DFT results

The reaction O-AlMe(OiPr)* + OH → O-AlMe(OCMe2)* + H2O (hydrogen abstraction by a radical; following O-H* + AlMe2(OiPr) → O-AlMe(OiPr)* + CH4; the grafted Al is bonded to one O and one OH of the surface) on hydroxylated α-cristobalite SiO2(101) (single silanols, 4.9 OH/nm²) (1.63 nm² cell) was studied in RPBE//r2SCAN+rVV10 (remark: not checked against measurements; no saddle was found), where its overall E_a (max. rise from any state to a later state, incl. desorption) equals 0.36 eV. Within r2SCAN+rVV10 on rescaled rev-vdW-DF2 geometries, migration of the N atom deeper into Ru at its (10-11) surface (1.5 N atoms/nm², from its most stable site on the surface to that up to 2.15 Å deep) (remark: the same calculation in rev-vdW-DF2 missed its lab check) is found to have an overall activation barrier E_a (not ZPE-corrected) of 2.36 eV. The reaction O-H* + O-Hf(OtBu)3* → (O)2Hf(OtBu)2* + tBuOH (later ligand exchange; following O-H* + Hf(OtBu)4 → O-Hf(OtBu)3* + tBuOH; the grafted Hf is bonded to two O of the surface) on hydroxylated HfO2 (monoclinic) (-111), 2.3 terminal + 2.3 bridging OH/nm^2 (1.31 nm² cell) was studied in rev-vdW-DF2//r2SCAN+rVV10 (remark: r2SCAN+rVV10 missed its lab check on barriers; a higher saddle may lie on the way; a lower path may exist; may be largely strain; other bonds change too; the saddle may be that of another motion), where its effective energy barrier including the desorption step (largest climb from any state to any later state) equals 1.92 eV. migration of the O atom deeper into W at its (110) surface (the most weakly bound atom of an adsorbed layer of 10.5 O atoms/nm² (6 per cell), with the others left on the surface, from its most stable site on the surface to that up to 2.15 Å deep) was studied in r2SCAN+rVV10 on rescaled rev-vdW-DF2 geometries (remark: not checked against measurements; the saddle leads to a state with another adatom moved), where its overall activation barrier E_a (not ZPE-corrected) equals 3.93 eV. The etch step *GaF + *NH + HF(g) + HF(g) → *GaF-F + *NH-H + HF(g) (HF splitting its H-F bond over GaF and NH, with a second HF as the proton's relay) on (10-10) face of GaN with one F adsorbed on each topmost Ga site and one H on each topmost N site (0.99 nm² cell) was studied in r2SCAN+rVV10 (remark: not checked against measurements; a better way to the gas may need less; a higher saddle may lie on the way; a lower path may exist; the saddle covers only a later part of the step), where its overall E_a (max. rise from any state to a later one, incl. desorption) equals 2.46 eV. The reaction O-H* + Ni(iPr-amd)2 → O-Ni(iPr-amd)* + HiPr-amd (first ligand exchange; iPr-amd = N,N'-diisopropylacetamidinato) on (0001)-oriented α-Al2O3 with a hydroxylated surface, 15.3 bridge-bonded OH per nm² (1.37 nm² cell) was studied in rev-vdW-DF2//r2SCAN+rVV10 (remark: r2SCAN+rVV10 missed its lab check on barriers; a higher saddle may lie on the way; a spin crossing wasn't calculated; the path ends above the lowest product, and the step's own rise may be far lower), where its effective energy barrier including the desorption step (largest climb from any state to any later state) equals 1.89 eV. Within RPBE//r2SCAN+rVV10, the etch step *Zn + *OH + HF(g) + H2O(g) → *Zn-F + H2O(g) + H2O(g) (HF turning OH into H2O, with H2O as the proton's relay) on hydroxylated w-ZnO(0001), bridging OH 5.6 nm⁻² (1.08 nm² cell) (remark: not checked against measurements; a better way to the gas may need less; a higher saddle may lie on the way; other bonds change too; the polar slab has an unscreened field; the saddle covers only a later part of the step) is found to have an overall E_a (max. rise from any state to a later one, incl. desorption) of 1.50 eV. The ligand transfer F* + Sn(acac)2 → acac* + SnF(acac), which hands acac to a top Y atom (originally bonded to 8 F) on YF3 (010) (1.66 nm² cell) was studied in RPBE//r2SCAN+rVV10 (remark: r2SCAN+rVV10 missed its lab check on barriers; a lower path may exist; a more strongly bound state lies off this path), where its overall activation barrier including product desorption (maximum energy increase from any state to a subsequent one) equals 1.11 eV. The ligand transfer F* + SiCl2(CH3)2 → Cl* + SiFCl(CH3)2, which hands Cl to a top Al atom (originally bonded to 5 F) on α-AlF3(11-20) (1.39 nm² cell) was studied in HSE06-D3(BJ)//r2SCAN+rVV10 (remark: r2SCAN+rVV10 missed its lab check on barriers; a more strongly bound state lies off this path), where its overall activation barrier including product desorption (maximum energy increase from any state to a subsequent one) equals 0.90 eV. Within rev-vdW-DF2//r2SCAN+rVV10, the reaction GeH3(g) + H* → GeH4(g) (abstraction by a radical) at a surface Ge atom on H-covered Ge(110) (1.36 nm² cell) (remark: r2SCAN+rVV10 missed its lab check on barriers; no saddle was found) is found to have an effective energy barrier including the desorption step (largest climb from any state to any later state) of 0.16 eV. The reaction N-H* + Sn(iPr)(NMe2)3 → N-Sn(iPr)(NMe2)2* + HNMe2 (first ligand exchange) on β-Si3N4(0001) terminated with 6.0 NH2 and 6.0 NH groups per nm² (1.50 nm² cell) was studied in RPBE//r2SCAN+rVV10 (remark: r2SCAN+rVV10 missed its lab check on barriers; includes a rearrangement after desorption), where its overall E_a (max. rise from any state to a later state, incl. desorption) equals 2.15 eV. Within RPBE//r2SCAN+rVV10, the ligand transfer F* + SiBr4 → Br* + SiFBr3, which hands Br to a top Hf atom (originally bonded to 6 F) on HfF4(100) (1.52 nm² cell) (remark: r2SCAN+rVV10 missed its lab check on barriers; a more strongly bound state lies off this path; the product has a lower form) is found to have an overall activation barrier including product desorption (maximum energy increase from any state to a subsequent one) of 1.87 eV.